DFT results

pretulite (scandium orthophosphate), carbon-on-oxygen substitution by r2SCAN with HSE06 band edges (remark: further charges may be stable) → number of unpaired electrons (q = +4) 0.00, number of unpaired electrons (q = +2) 0.00, number of unpaired electrons (q = +1) 1, number of unpaired electrons (q = 0) 2, number of unpaired electrons (q = -1) 1, number of unpaired electrons (q = -2) 0.00